Computed values

formula & system & method & remark & result \\
\hline
a-SiO$_2$ with an OH site density of 4.1 sites/nm² & H2 adsorbed on a full inhibitor layer of butanoic acid (bound by nPrCOOH + OH* → C4H7O2* + H2O; 3.4 per nm²), 1.45 nm² cell & r2SCAN+rVV10 & this method missed its lab check on layers' densities and losses; one patch of a glass that a learned potential made; the slab has a lower form & non-dissociative adsorption energy (negative if bound) -0.10 eV \\
bare Ru(10-10) & reaction [C6H5N]H* + Hf(NMe2)4 → [C6H5N]Hf(NMe2)3* + HNMe2 (Hf(NMe2)4 = tetrakis(dimethylamido)hafnium) at a full inhibitor layer of aniline (bound by aniline → C6H6N* + ½ H2; 3.3 per nm²), 0.92 nm² cell & r2SCAN+rVV10 & r2SCAN+rVV10's magnetism here may be an artefact & TS H···N distance, shorter reacting contact 1.30 angstrom; longer forming-or-breaking H-N distance at the TS 1.33 angstrom; TS Hf···N distance, shorter reacting contact 2.24 angstrom; longer forming-or-breaking Hf-N distance at the TS 2.36 angstrom \\
hydrogen-passivated Si$_{0.5}$Ge$_{0.5}$(100)-(2×1) surface with a single H on every dimer atom & reaction Si-H* + MoCl5 → Si-Cl* + MoHCl4, 1.22 nm² cell & HSE06-D3(BJ)//r2SCAN+rVV10 & r2SCAN+rVV10 missed its lab check on barriers; one random arrangement of the alloy; the saddle may be that of another motion & E$_{TS}$ − E$_{IS}$, with the adsorbed state as initial state (IS) 0.62 eV; ΔE$_{TS}$ (vs. separated reactants) -0.45 eV \\
TiN (100), bare & reaction MoO2Cl2 → MoO2Cl* + Cl* at a full inhibitor layer of benzaldehyde (bound by benzaldehyde → benzaldehyde*; 2.2 per nm²), less one molecule per cell,, 1.78 nm² cell & optB88-vdW//r2SCAN+rVV10 & not checked against measurements & ΔE$_{TS}$ (vs. separated reactants) -3.31 eV; E$_{TS}$ − E$_{IS}$, with the adsorbed state as initial state (IS) 0.99 eV; shift of the transition-state energy by the inhibitor, inhibited less uninhibited surface, each at its best site 0.17 eV; ΔE$_{rxn}$ (separated reactants → adsorbed products) -3.47 eV \\